Task: estimate the DFT-r2SCAN result for LiTiCoSn (F-43m).
Answer: shear modulus 77.1 GPa and Young's modulus 194 GPa

Task: estimate the DFT-r2SCAN result for Cd1 Cu1 F4 (I4/mcm).
Answer: shear modulus 37 GPa and Young's modulus 98 GPa

Task: estimate the DFT-PBEsol result for AlB2-type YB2 (P6/mmm).
Answer: shear modulus 161 GPa and Young's modulus 368 GPa

Task: estimate the r²SCAN+rVV10 result for Ag1 Cd1 Ga1 Te3 (I-42d).
Answer: shear modulus 16 GPa and Young's modulus 42 GPa

Q: What does DFT-r2SCAN give for Cu4 Mn1 S4 (P-43m)?
A: The shear modulus is 26 GPa and the Young's modulus is 69 GPa.

Task: estimate the DFT-r2SCAN result for Ca2 Li3 N3 Ni3 (P-62m).
Answer: shear modulus 25 GPa and Young's modulus 68 GPa

Q: What does r²SCAN+rVV10 give for K2 Se5 Sn2 (C2/c)?
A: The shear modulus is 13 GPa and the Young's modulus is 33 GPa.

Q: What does DFT-r2SCAN give for Ba1 Mn4 P4 Y1 (P4/mmm)?
A: The shear modulus is 42 GPa and the Young's modulus is 103 GPa.

Q: What does r²SCAN+U give for Fe2 O9 S2 (C2/m)?
A: The shear modulus is 36 GPa and the Young's modulus is 89 GPa.

Task: estimate the r²SCAN+U result for delafossite LaCuO2 (R-3m).
Answer: shear modulus 27 GPa and Young's modulus 75 GPa

Task: estimate the r²SCAN+U+rVV10 result for Mg1 O3 V1 (Cmcm).
Answer: shear modulus 36 GPa and Young's modulus 97 GPa

Q: What does r²SCAN+rVV10 give for chalcopyrite AgGaS2?
A: The shear modulus is 18 GPa and the Young's modulus is 50 GPa.
Experimentally, it has a shear modulus of 19 GPa and a Young's modulus of 52 GPa.

Q: What does DFT-r2SCAN give for Co5 Si3 (P6_3/mcm)?
A: The shear modulus is 88 GPa and the Young's modulus is 231 GPa.

Q: What does r²SCAN+rVV10 give for rock-salt NaCl (Fm-3m)?
A: The shear modulus is 18 GPa and the Young's modulus is 45 GPa.
Experiment gives NaCl (Fm-3m) a shear modulus of 14.4 GPa (halite, 298 K, Voigt-Reuss-Hill average) and a Young's modulus of 39.98 GPa (single crystal).

Q: What does DFT-r2SCAN give for Ta2AlC MAX phase (P63/mmc)?
A: The shear modulus is 129 GPa and the Young's modulus is 321 GPa.
In the lab, it shows a shear modulus of 121 GPa (211 MAX phase) and a Young's modulus of 292 GPa (211 MAX phase).

Q: What does DFT-r2SCAN give for MgRh2Si (Fm-3m)?
A: The shear modulus is 92 GPa and the Young's modulus is 238 GPa.

Task: estimate the DFT-r2SCAN result for Mn3Al10 (P63/mmc).
Answer: shear modulus 72 GPa and Young's modulus 175 GPa

Q: What does DFT-r2SCAN give for Al2 Te3 (Cc)?
A: The shear modulus is 18 GPa and the Young's modulus is 43 GPa.

Task: estimate the DFT-r2SCAN result for Y2MoO6 (I-42m).
Answer: shear modulus 38 GPa and Young's modulus 103 GPa

Q: What does DFT-r2SCAN give for B1 Ni3 Y1 Zn1 (P6/mmm)?
A: The shear modulus is 73 GPa and the Young's modulus is 189 GPa.

Q: What does r²SCAN+U give for Hg2 Mg1 Se3 (Imm2)?
A: The shear modulus is 15 GPa and the Young's modulus is 40 GPa.

Task: estimate the DFT-r2SCAN result for Co8 Pt3 (I4/mmm).
Answer: shear modulus 101 GPa and Young's modulus 262 GPa

Q: What does DFT-r2SCAN give for Ca2 Mo1 O5 (C2)?
A: The shear modulus is 31 GPa and the Young's modulus is 82 GPa.

Task: estimate the r²SCAN+rVV10 result for AgIn2Te3I (P1).
Answer: shear modulus 11 GPa and Young's modulus 29 GPa